According to r²SCAN+D4, Y₂HPO₂ (Cmcm, #63) has a calculated Eg (direct) of 1.54 eV. At the DFT (r2SCAN) level, Zn2HfTiN4 (Pc) shows a formation energy of -1.11 eV per atom. According to DFT (r2SCAN), LiGa2AsS2 (I-4m2) has a formation energy of -0.91 eV per atom. At the r²SCAN+rVV10 level, the zinc beryllium selenide ZnBeSe₂ (R3m, #160) (temperature: 300) shows a phonon thermal conductivity along the c axis at room temperature from r2SCAN Boltzmann transport calculations of 19.97 W/m-K and a gain in phonon thermal conductivity at room temperature on removing isotope scattering (r2SCAN with a dispersion correction) of 10.3 %. At the r²SCAN+rVV10 level, the (001) surface of Cs2Ge2Te5 (C2/c) shows a surface energy per unit area of 0.23 J/m^2. According to r²SCAN+rVV10, a (001) slab of Mg-Zr-Zn compound Mg₆Zr₂Zn (I4/mmm, #139) has a surface energy per unit area of 0.82 J/m^2. At the DFT (PBEsol) level, a (312) slab of molybdenum iridium silicide Mo₆IrSi (Pm3̄, #200) shows a surface energy per unit area of 3.20 J/m^2. According to DFT (r2SCAN), Rb₂Si₄O₉ (C2/m, #12) has a theoretical density of 2.89 g/cm^3 and a cohesion energy of 5.89 eV per atom. Measurements on Rb2Si4O9 (amorphous) find a density of 2.862 g/cm³. According to r²SCAN's bands fitted to HSE06's (with spin-orbit coupling), the lithium copper vanadium oxide LiCu₂VO₄ (I4̄2m, #121) (temperature: 600, bands: hse06, carriers: holes, doping: 19) has a HSE06+SOC band gap of the bands used of 2.30 eV. At the DFT (r2SCAN) level, TaMo3 (P4/mmm) shows a theoretical density of 12.06 g/cm^3, an E_compound − E_competing phases of 6 meV/atom, a cohesion energy of 6.35 eV per atom and a DOS at EF of 0.46 per eV per atom. At the HSE06 with independent particles, at 589 nm level, the zinc tin oxide ZnSnO₂ (Pbca, #61) (wavelength: 589) shows a HSE06 refractive index at 589 nm (for photon energies below the direct gap) of 2.20 and a HSE06 birefringence at 589 nm (if below the direct band gap) of 0.012. At the r²SCAN+rVV10 level, NbTe₃Br (C2/c, #15) shows a theoretical density of 5.79 g/cm^3, an E_compound − E_competing phases of 39 meV/atom and a cohesion energy of 3.67 eV per atom.